First-principles data

We ran HSE06 hybrid DFT on an O vacancy with 2 added H near the a-SiO2/a-InGaZnO4 interface (model 2) (1.7 Å into the amorphous SiO2 from interface 1) (remark: one site in one model; includes a wider rearrangement of the stack; the passivant doesn't stay bonded at the defect; its depth differs with its charge; not checked against measurements) and found that its Eb relative to 2 free H atoms (positive if bound), at fixed charge q = +2 is 6.06 eV.
When V_O with 2 added H near the a-Al2O3/a-InGa3Zn2O8 interface (0.4 Å into the amorphous Al2O3 from interface 2) is calculated with HISS (remark: one site in one model; a nearby site is lower; a lower state of another sort isn't counted; includes a wider rearrangement of the stack; not checked against measurements), the Eb relative to 2 free H atoms (positive if bound), at fixed charge q = 0 is 5.26 eV.
We ran HISS on a Si vacancy with added 2 H near the interface of SiO2 on the polar faces of 4H-SiC (3.2 Å into the 4H-SiC from interface 1, the Si face, (0001), of 4H-SiC against SiO2) (remark: one site in one model; the defect moves or rebonds away from this site; not checked against measurements) and found that its binding energy (positive if bound) relative to 2 free H atoms (Fermi level at mid-gap of 4H-SiC) is 8.21 eV.